Computed values

DFT (PBEsol) gives a (110) thin film of Rh (about 13 Å thick) a workfunction of 4.79 eV.